Calculated properties

## Sc2GeO5 in C2/c, +2% uniaxial strain along [010], other dimensions held
DFT-r2SCAN results
lowest zone-center optical phonon frequency (negative if imaginary): 100.2 cm⁻¹
average ε∞: 3.675
direction-averaged n(0): 1.917

## NiPtCo4 in P-6m2
EAM (force field) results
lowest zone-center optical phonon frequency (negative if imaginary): 53.68 cm⁻¹